Formula, Symmetry, Functional, ΔE_f [eV atom⁻¹]
RbFeF3, C2/m, r²SCAN, -2.66